According to r2SCAN+rVV10, the (105) surface of CsPt2Bi2 in I4/mmm has a surface energy σ of 0.30 J m-2. According to r2SCAN meta-GGA, the (11-21) surface of TaCr2 in P63/mmc (no spin) has a surface energy σ of 3.59 J m-2. At the r2SCAN+U level, CuNiV4O12 in C2 shows a cell volume per atom of 13.0 Å³ per atom. At the r2SCAN, of the electrons alone, at long wavelengths level, Mg2HgF6 in P-31m shows a linear birefringence of 0.005 and a RI of 1.525. At the a photodiode's simulation (drift-diffusion, with HSE06's gap and AMSET on r2SCAN's bands) level, Zr3WN6 in Cmc2_1 shows a bandwidth-efficiency product of 0.00 GHz and a QE at 430 nm of 0.00 %. According to time-dependent r2SCAN, Zn2SiO5 in Imm2 has a main peak position of the TDDFT energy-loss function of 20.7 eV. According to HSE06 hybrid DFT, tetragonal double perovskite Sr2ZnWO6 has a calculated band gap of 4.60 eV. At the r2SCAN meta-GGA level, NaAg3Al2 in P6/mmm shows a ΔH_f of -0.08 eV atom⁻¹. According to r2SCAN meta-GGA, CuGa5Se8 in P-42m has a magnetic moment per atom of 0.00 μ_B/atom. At the HSE06 with spin-orbit coupling where it matters, over all directions level, Ba2HfS4 in I4/mmm shows an average electron effective mass of 0.29 m_0. At the r2SCAN meta-GGA level, K2NaAlAs2 in Ibam shows a shear modulus of elasticity of 16 GPa and a Young's modulus of 40 GPa. At the r2SCAN+rVV10 level, Cd4TeS3 in P-43m shows a shear modulus of elasticity of 15 GPa and a Young's modulus of 41 GPa. At the r2SCAN meta-GGA level, Mg3PtCu2 in P-3m1 shows a shear modulus of elasticity of 37 GPa and a Young's modulus of 97 GPa. At the r2SCAN, with independent particles level, Ba3Sn2O7 in I4/mmm (gap: own) shows a maximum principal long-wavelength index of refraction of 2.06 and an E_0 (Wemple-DiDomenico model) of 7.7 eV. At the r2SCAN meta-GGA level, FeZn3 in Pm-3m shows a largest atomic magnetic moment of 2.55 μB, a saturation magnetization of 0.50 T, an absolute DOS spin polarization at E_F of 26 % and an energy of the lowest non-ferromagnetic order relative to the ferromagnetic state of 39 meV per magnetic atom. According to r2SCAN meta-GGA, the (021) surface plane of Ba2Pd3 in Cmce has a workfunction of 1.95 eV. According to r2SCAN meta-GGA, GaCrSe3 in Pnma has a shear modulus of elasticity of 21 GPa and a Young's modulus of 53 GPa. According to DD-r2SCANH with spin-orbit coupling, ilmenite-type CuVO3 in R-3 has a difference between the lowest direct and fundamental band gaps (E_dir − E_g) in DD-r2SCANH of 0.05 eV. At the Boltzmann equation in r2SCAN+rVV10 level, NbI3Cl in C2/m shows a relative coherence contribution to the lattice thermal conductivity at 300 K (BTE, r2SCAN) of 8.04 %, a max-to-min anisotropy ratio of the phonon thermal conductivity at 300 K from r²SCAN BTE calculations of 7.63, a lattice contribution to the thermal conductivity along the least conducting axis at 300 K, calculated by solving the BTE with the r²SCAN functional of 0.43 W m⁻¹ K⁻¹, a mean relative spectral width of the phonon modes at 300 K from Boltzmann transport theory at the r²SCAN level of 2.83 % and an average lattice thermal conductivity at 300 K (r2SCAN+rVV10) of 1.44 W m⁻¹ K⁻¹. According to Boltzmann equation in r2SCAN+rVV10, Al2Si4O10(O2) in P-1 has a relative coherence contribution to the lattice thermal conductivity at 300 K (BTE, r2SCAN) of 2.30 %, a max-to-min anisotropy ratio of the phonon thermal conductivity at 300 K from r²SCAN BTE calculations of 12.58, a lattice contribution to the thermal conductivity along the least conducting axis at 300 K, calculated by solving the BTE with the r²SCAN functional of 2.45 W m⁻¹ K⁻¹, a mean relative spectral width of the phonon modes at 300 K from Boltzmann transport theory at the r²SCAN level of 1.00 % and an average lattice thermal conductivity at 300 K (r2SCAN+rVV10) of 19.7 W m⁻¹ K⁻¹. According to r2SCAN with the coupling to phonons, ZrTi2Ga4 in I4/mmm has a linear specific heat coefficient γ_el (r2SCAN, incl. any SOC correction) of 14.25 mJ/(mol K²). According to r2SCAN meta-GGA, AlSb in F-43m has a κ_L along the highest-κ direction at 300 K (r2SCAN, BTE) of 61.27 W m⁻¹ K⁻¹ and a κ_L(isotopically pure)/κ_L(natural) − 1 (r2SCAN, 300 K) of 5.76 %. At the Boltzmann equation in r2SCAN level, Y3GaSe2 in C2/m (temperature: 300, grain: 20) (remark: without scattering by electrons; metallic, and in good metals electrons carry most of the heat; the lattice part leaves out scattering by electrons, so may be too high) shows a mean κ_lat at T = 300 K obtained by solving the phonon Boltzmann equation with r2SCAN force constants of 11.97 W m⁻¹ K⁻¹, a lattice contribution to the thermal conductivity along the least conducting axis at 300 K, calculated by solving the BTE with the r²SCAN functional of 10.58 W m⁻¹ K⁻¹, a max-to-min anisotropy ratio of the phonon thermal conductivity at 300 K from r²SCAN BTE calculations of 1.25 and a direction-averaged κ_L (r2SCAN, 300 K, 20 nm grains) of 4.56 W m⁻¹ K⁻¹. According to r2SCAN, from the Fermi surface, Y4Bi3Te in I4/mmm has an average plasma frequency of 3.36 eV. According to r2SCAN meta-GGA, wurtzite-derived Zn2SbN3 has a BTE-calculated LTC along the a axis at 300 K using r2SCAN of 31.20 W m⁻¹ K⁻¹, a component of the lattice thermal conductivity tensor along b at 300 K (DFT-r2SCAN, BTE) of 36.00 W m⁻¹ K⁻¹, a c-axis lattice thermal conductivity at 300 K from the Boltzmann transport equation with r2SCAN of 42.48 W m⁻¹ K⁻¹, a Λ_50 at 300 K (phonon BTE, r2SCAN) of 246.4 nm, an isotopically pure average lattice thermal conductivity at 300 K (r2SCAN, BTE) of 38.51 W m⁻¹ K⁻¹ and a proportion of heat-carrying phonon scattering due to four-phonon interactions in an r2SCAN BTE calculation at 300 K of 6.4 %. At the the Boltzmann equation for a metal (r2SCAN, scaled by Ziman's formula, with PBEsol's spin-orbit correction) level, Sr2PtGa in R3m shows a r2SCAN Ziman electron-phonon resistivity at 77 K, SOC-corrected where applicable of 5.77 uOhm cm. According to HSE06 hybrid DFT, AlAsO3 in R-3 has a calculated band gap of 5.13 eV. According to r2SCAN meta-GGA, IrBi2 in P2_1/c has an incompressibility of 102 GPa. At the r2SCAN meta-GGA level, AcN in P6_3mc shows a cell volume per atom of 24.9 Å³ per atom. According to r2SCAN+U+rVV10, Ba4CaCu2O6(CO3) in Amm2 has a ρ_calc of 5.40 g cm⁻³ and an E_hull (compound itself excluded from the hull) of 8 meV per atom. According to r2SCAN meta-GGA, Ti3VC4 in R-3m has a ΔH_f of -0.88 eV atom⁻¹. According to r2SCAN+U, Cr4SiS8 in F-43m has a shear modulus of elasticity of 37 GPa and a Young's modulus of 95 GPa.